## triclinic Na2Se2O7 in P-1
DFT-r2SCAN results
average partial charge on sodium by Bader partitioning: 0.91 e
average partial charge on selenium by Bader partitioning: 2.92 e
average partial charge on oxygen by Bader partitioning: -1.09 e

## Ca4Bi2O9 in P-3c1
DFT-r2SCAN results
G-modulus: 50.4 GPa
E: 131 GPa
negative ratio of transverse to axial strain: 0.30
density: 5.53 g/cm³
B: 109 GPa
elastic anisotropy index Aᵁ: 0.11

## monoclinic BaLaAgTe3 in P21/m
r2SCAN+rVV10 results
hole effective mass along [010]: 0.35 m_e
hole effective mass at 11 degrees from the direction perpendicular to the bc plane: 3.1 m_e
hole effective mass m_h* at 11° from [001]: 14 m_e

## hexagonal Mg3Ag5In in P63/mcm
DFT-r2SCAN results
interband imaginary permittivity ε″ at 3 eV: 6.8
interband imaginary permittivity ε″ at 5 eV: 2.3